Computed values

trigonal ordered Mg0.5Cd0.5S0.75Te0.25 in P3m1 | vdW-DF2 (remark: doubtful: the gap is so narrow that the bands may be crossed or inverted) | calculated energy gap: 0.1 eV
tetragonal ordered SrPd2Ge1.5Si0.5 in P-4m2, neutral antisite germanium on the palladium sublattice (Ge_Pd) (site 2 of 3), supercell of 30 atoms | TM | electronic density of states near the Fermi level (within about 0.4 eV): 0.449 states/eV per atom
orthorhombic NiCuFe2Nb6 in Fmm2 | SevenNet-l3i5 (machine-learned potential) | mean atomic volume: 16 Å3/atom
orthorhombic Sn4IrNi3La2 in C222 | optB88-vdW | electronic density of states near the Fermi level (within about 0.4 eV): 0.653 states/eV per atom
tetragonal Mo8Ta in I4/mmm | v2-sregTM | electronic density of states near the Fermi level (within about 0.4 eV): 0.579 states/eV per atom
tetragonal GaCo2Nb2Sb in I-42d | SevenNet-l3i5+D3(BJ) (machine-learned potential) | enthalpy of formation: -0.3 eV per atom
Ta4Ir4Al7Pb in I4/mmm, middle pair | r²SCAN+SOC | electronic density of states near the Fermi level (within about 0.4 eV): 0.324 states/eV per atom
tetragonal RhZr4Ge in I422, niobium substitutional on zirconium (Nb_Zr), 1 in every 16 substituted | HSEsol | electronic density of states near the Fermi level (within about 0.4 eV): 0.757 states/eV per atom
orthorhombic SnRuLi2O6 in Pnn2 | r2SCAN | lattice parameter a: 4.907 angstrom | lattice parameter b: 5.190 angstrom | c lattice constant: 8.445 angstrom | mass per unit volume: 5.091 g/cm³ | mean NN distance: 1.927 angstrom | shortest interatomic distance d_min: 1.882 angstrom
trigonal Al2Au3NiZr2 in P3m1, neutral carbon interstitial (C_i), 32-atom host supercell, chemical potentials taken from the elemental phases | LDA (remark: doubtful: it includes the strain energy of another functional's geometry) | ΔEf: 0.6 eV
fluorite-type AmO2 | LDA (remark: doubtful) | electronic density of states near the Fermi level (within about 0.4 eV): 0.971 states/eV per atom | spin polarization around the Fermi energy: 100 %
orthorhombic MnTiSb in Pnma, (010) facet, 7.6-Å-thick slab | LDA (remark: doubtful) | WF: 4.1 eV